Calculated properties

rhombohedral Zr<sub>6</sub>CON<sub>2</sub> (No. 146) | r²SCAN | imaginary part of the dielectric constant due to interband transitions at 0.5 eV: 64 | imaginary part of the dielectric constant due to interband transitions at 0.75 eV: 39 | imaginary part of the dielectric constant due to interband transitions at 1 eV: 30 | imaginary part of the dielectric constant due to interband transitions at 1.25 eV: 23 | imaginary part of the dielectric constant due to interband transitions at 1.5 eV: 17 | imaginary part of the dielectric constant due to interband transitions at 2 eV: 13
cubic intermetallic TiRhIrGa (No. 216) | r²SCAN | imaginary part of the dielectric constant due to interband transitions at 0.5 eV: 42 | imaginary part of the dielectric constant due to interband transitions at 0.75 eV: 32 | imaginary part of the dielectric constant due to interband transitions at 1 eV: 22 | imaginary part of the dielectric constant due to interband transitions at 1.25 eV: 13 | imaginary part of the dielectric constant due to interband transitions at 1.5 eV: 12 | imaginary part of the dielectric constant due to interband transitions at 2 eV: 22
orthorhombic intermetallic Ni<sub>5</sub>RuAl<sub>6</sub> (No. 65) | r²SCAN | imaginary part of the dielectric constant due to interband transitions at 0.5 eV: 97 | imaginary part of the dielectric constant due to interband transitions at 0.75 eV: 47 | imaginary part of the dielectric constant due to interband transitions at 1 eV: 18 | imaginary part of the dielectric constant due to interband transitions at 1.25 eV: 11 | imaginary part of the dielectric constant due to interband transitions at 1.5 eV: 9.6 | imaginary part of the dielectric constant due to interband transitions at 2 eV: 10
tetragonal scandium rhodium oxide Sc<sub>3</sub>RhO (No. 140) | r²SCAN | imaginary part of the dielectric constant due to interband transitions at 3 eV: 11 | imaginary part of the dielectric constant due to interband transitions at 5 eV: 7.6
monoclinic intermetallic Zr<sub>2</sub>Pt<sub>4</sub>Zn<sub>3</sub> (No. 12) | r²SCAN | imaginary part of the dielectric constant due to interband transitions at 3 eV: 17 | imaginary part of the dielectric constant due to interband transitions at 5 eV: 11
tetragonal intermetallic Ca<sub>3</sub>MgAg<sub>2</sub> (No. 123) | r²SCAN | imaginary part of the dielectric constant due to interband transitions at 3 eV: 3.8 | imaginary part of the dielectric constant due to interband transitions at 5 eV: 2.5
monoclinic lanthanum actinium thorium arsenide LaAcTh<sub>2</sub>As<sub>4</sub> (No. 10) | r2SCAN+rVV10 | imaginary part of the dielectric constant due to interband transitions at 0.5 eV: 2.1 | imaginary part of the dielectric constant due to interband transitions at 0.75 eV: 0.99 | imaginary part of the dielectric constant due to interband transitions at 1 eV: 0.56 | imaginary part of the dielectric constant due to interband transitions at 1.25 eV: 0.46 | imaginary part of the dielectric constant due to interband transitions at 1.5 eV: 0.61 | imaginary part of the dielectric constant due to interband transitions at 2 eV: 3.9
monoclinic intermetallic CuAgAl (No. 11) | r²SCAN | imaginary part of the dielectric constant due to interband transitions at 0.5 eV: 38 | imaginary part of the dielectric constant due to interband transitions at 0.75 eV: 34 | imaginary part of the dielectric constant due to interband transitions at 1 eV: 28 | imaginary part of the dielectric constant due to interband transitions at 1.25 eV: 19 | imaginary part of the dielectric constant due to interband transitions at 1.5 eV: 12 | imaginary part of the dielectric constant due to interband transitions at 2 eV: 11
WRh2 (Pnma) | r²SCAN | imaginary part of the dielectric constant due to interband transitions at 3 eV: 32 | imaginary part of the dielectric constant due to interband transitions at 5 eV: 12
orthorhombic intermetallic Nb<sub>3</sub>W<sub>2</sub>Mo (No. 65) | r²SCAN | imaginary part of the dielectric constant due to interband transitions at 0.5 eV: 50 | imaginary part of the dielectric constant due to interband transitions at 0.75 eV: 30 | imaginary part of the dielectric constant due to interband transitions at 1 eV: 26 | imaginary part of the dielectric constant due to interband transitions at 1.25 eV: 25 | imaginary part of the dielectric constant due to interband transitions at 1.5 eV: 27 | imaginary part of the dielectric constant due to interband transitions at 2 eV: 18
Mg2PdAu4Zn (P4/mmm) | r²SCAN | imaginary part of the dielectric constant due to interband transitions at 3 eV: 7.6 | imaginary part of the dielectric constant due to interband transitions at 5 eV: 4.2
Pd5GeBi (P4/mmm) | r²SCAN | imaginary part of the dielectric constant due to interband transitions at 3 eV: 11 | imaginary part of the dielectric constant due to interband transitions at 5 eV: 6.9
cubic intermetallic Hf<sub>2</sub>CrIr (No. 225) | r²SCAN | imaginary part of the dielectric constant due to interband transitions at 0.5 eV: 41 | imaginary part of the dielectric constant due to interband transitions at 0.75 eV: 33 | imaginary part of the dielectric constant due to interband transitions at 1 eV: 27 | imaginary part of the dielectric constant due to interband transitions at 1.25 eV: 24 | imaginary part of the dielectric constant due to interband transitions at 1.5 eV: 22 | imaginary part of the dielectric constant due to interband transitions at 2 eV: 22
Pd4Bi3 (I4/mmm) | r²SCAN | imaginary part of the dielectric constant due to interband transitions at 3 eV: 13 | imaginary part of the dielectric constant due to interband transitions at 5 eV: 8.8
orthorhombic intermetallic Mg<sub>2</sub>NiCuGa<sub>4</sub> (No. 38) | r²SCAN | imaginary part of the dielectric constant due to interband transitions at 0.5 eV: 86 | imaginary part of the dielectric constant due to interband transitions at 0.75 eV: 49 | imaginary part of the dielectric constant due to interband transitions at 1 eV: 33 | imaginary part of the dielectric constant due to interband transitions at 1.25 eV: 30 | imaginary part of the dielectric constant due to interband transitions at 1.5 eV: 25 | imaginary part of the dielectric constant due to interband transitions at 2 eV: 24
monoclinic yttrium rhodium iridium boride Y<sub>2</sub>Rh<sub>3</sub>Ir<sub>3</sub>B<sub>4</sub> (No. 10) | r²SCAN | imaginary part of the dielectric constant due to interband transitions at 3 eV: 15 | imaginary part of the dielectric constant due to interband transitions at 5 eV: 8.6
Mg2Pt (I4/mcm) | r²SCAN | imaginary part of the dielectric constant due to interband transitions at 3 eV: 9.0 | imaginary part of the dielectric constant due to interband transitions at 5 eV: 4.7
orthorhombic ordered Ba<sub>0.5</sub>Sr<sub>0.5</sub>Si (No. 26) | r²SCAN | imaginary part of the dielectric constant due to interband transitions at 0.5 eV: 9.9 | imaginary part of the dielectric constant due to interband transitions at 0.75 eV: 11 | imaginary part of the dielectric constant due to interband transitions at 1 eV: 15 | imaginary part of the dielectric constant due to interband transitions at 1.25 eV: 10 | imaginary part of the dielectric constant due to interband transitions at 1.5 eV: 7.5 | imaginary part of the dielectric constant due to interband transitions at 2 eV: 14
orthorhombic intermetallic Cu<sub>3</sub>AgAu<sub>4</sub> (No. 51) | r²SCAN | imaginary part of the dielectric constant due to interband transitions at 0.5 eV: 75 | imaginary part of the dielectric constant due to interband transitions at 0.75 eV: 27 | imaginary part of the dielectric constant due to interband transitions at 1 eV: 15 | imaginary part of the dielectric constant due to interband transitions at 1.25 eV: 7.3 | imaginary part of the dielectric constant due to interband transitions at 1.5 eV: 4.4 | imaginary part of the dielectric constant due to interband transitions at 2 eV: 8.6
Rh3InPbS2 (R-3m) | r²SCAN | imaginary part of the dielectric constant due to interband transitions at 0.5 eV: 25 | imaginary part of the dielectric constant due to interband transitions at 0.75 eV: 39 | imaginary part of the dielectric constant due to interband transitions at 1 eV: 27 | imaginary part of the dielectric constant due to interband transitions at 1.25 eV: 29 | imaginary part of the dielectric constant due to interband transitions at 1.5 eV: 24 | imaginary part of the dielectric constant due to interband transitions at 2 eV: 14
orthorhombic intermetallic Mg<sub>5</sub>Pd (No. 51) | r²SCAN | imaginary part of the dielectric constant due to interband transitions at 0.5 eV: 111 | imaginary part of the dielectric constant due to interband transitions at 0.75 eV: 54 | imaginary part of the dielectric constant due to interband transitions at 1 eV: 39 | imaginary part of the dielectric constant due to interband transitions at 1.25 eV: 32 | imaginary part of the dielectric constant due to interband transitions at 1.5 eV: 30 | imaginary part of the dielectric constant due to interband transitions at 2 eV: 12
hexagonal strontium zinc germanide Sr<sub>2</sub>Zn<sub>6</sub>Ge<sub>3</sub> (No. 189) | r²SCAN | imaginary part of the dielectric constant due to interband transitions at 3 eV: 23 | imaginary part of the dielectric constant due to interband transitions at 5 eV: 6.6
orthorhombic intermetallic Y<sub>2</sub>Ag<sub>5</sub>Zn<sub>5</sub> (No. 47) | r²SCAN | imaginary part of the dielectric constant due to interband transitions at 3 eV: 7.8 | imaginary part of the dielectric constant due to interband transitions at 5 eV: 6.3
Ca2Ag3Ga4Sn (P-4m2) | r²SCAN | imaginary part of the dielectric constant due to interband transitions at 3 eV: 13 | imaginary part of the dielectric constant due to interband transitions at 5 eV: 4.6
monoclinic nickel bismuth arsenide NiBiAs (No. 14) | r²SCAN | imaginary part of the dielectric constant due to interband transitions at 3 eV: 20 | imaginary part of the dielectric constant due to interband transitions at 5 eV: 7.2
tetragonal intermetallic CaScBi (No. 139) | r2SCAN+rVV10 | imaginary part of the dielectric constant due to interband transitions at 3 eV: 14 | imaginary part of the dielectric constant due to interband transitions at 5 eV: 9.0
monoclinic intermetallic Sr<sub>2</sub>Ag<sub>2</sub>In (No. 15) | r²SCAN | imaginary part of the dielectric constant due to interband transitions at 3 eV: 3.8 | imaginary part of the dielectric constant due to interband transitions at 5 eV: 3.4
orthorhombic strontium gold germanide Sr<sub>2</sub>AuGe<sub>3</sub> (No. 69) | r²SCAN | imaginary part of the dielectric constant due to interband transitions at 0.5 eV: 24 | imaginary part of the dielectric constant due to interband transitions at 0.75 eV: 31 | imaginary part of the dielectric constant due to interband transitions at 1 eV: 20 | imaginary part of the dielectric constant due to interband transitions at 1.25 eV: 15 | imaginary part of the dielectric constant due to interband transitions at 1.5 eV: 12 | imaginary part of the dielectric constant due to interband transitions at 2 eV: 17
tetragonal calcium indium bismuth nitride Ca<sub>2</sub>InBiN (No. 123) | r²SCAN | imaginary part of the dielectric constant due to interband transitions at 0.5 eV: 1.0 | imaginary part of the dielectric constant due to interband transitions at 0.75 eV: 3.1 | imaginary part of the dielectric constant due to interband transitions at 1 eV: 6.0 | imaginary part of the dielectric constant due to interband transitions at 1.25 eV: 13 | imaginary part of the dielectric constant due to interband transitions at 1.5 eV: 10 | imaginary part of the dielectric constant due to interband transitions at 2 eV: 23
rhombohedral intermetallic Np<sub>2</sub>Ir<sub>3</sub>Zn (No. 166) | r²SCAN | imaginary part of the dielectric constant due to interband transitions at 3 eV: 21 | imaginary part of the dielectric constant due to interband transitions at 5 eV: 9.3
hexagonal lanthanum iridium telluride La<sub>2</sub>Ir<sub>2</sub>Te (No. 194) | r2SCAN+rVV10 | imaginary part of the dielectric constant due to interband transitions at 0.5 eV: 0.43 | imaginary part of the dielectric constant due to interband transitions at 0.75 eV: 5.8 | imaginary part of the dielectric constant due to interband transitions at 1 eV: 16 | imaginary part of the dielectric constant due to interband transitions at 1.25 eV: 20 | imaginary part of the dielectric constant due to interband transitions at 1.5 eV: 18 | imaginary part of the dielectric constant due to interband transitions at 2 eV: 19
tetragonal barium gadolinium oxide Ba<sub>2</sub>GdO<sub>4</sub> (No. 139) | r²SCAN | imaginary part of the dielectric constant due to interband transitions at 3 eV: 0.14 | imaginary part of the dielectric constant due to interband transitions at 5 eV: 0.25